DFT results

1. orthorhombic cerium gallate in Pnma, No. 62: hybrid DFT (HSE06) magnetic moment 0.20 μB/atom
2. SrAgGe3 in I4mm, (100) surface, 6.8 Å film: DFT (r2SCAN) surface energy 0.60 J/m2